Simulation summary

Calculations on Rh2Te3 (R-3c) with DFT-r2SCAN yield an intensity reflection coefficient at 450 nm of 51 %, an intensity reflection coefficient at 550 nm of 54 %, an intensity reflection coefficient at 633 nm of 48 % and an intensity reflection coefficient at 650 nm of 47 %.
With DFT-r2SCAN, we obtain for Ag4 Al1 Ba2 Ga3 (P-4m2) an intensity reflection coefficient at 450 nm of 59 %, an intensity reflection coefficient at 550 nm of 66 %, an intensity reflection coefficient at 633 nm of 70 % and an intensity reflection coefficient at 650 nm of 69 %.
Calculations on As3 Ca2 Pd4 (I-4m2) with DFT-r2SCAN yield an intensity reflection coefficient at 450 nm of 42 %, an intensity reflection coefficient at 550 nm of 44 %, an intensity reflection coefficient at 633 nm of 50 % and an intensity reflection coefficient at 650 nm of 52 %.
Calculations on Ga1 Ge1 Mg2 Sr1 (I4mm) with DFT-r2SCAN yield an intensity reflection coefficient at 450 nm of 45 %, an intensity reflection coefficient at 550 nm of 54 %, an intensity reflection coefficient at 633 nm of 54 % and an intensity reflection coefficient at 650 nm of 54 %.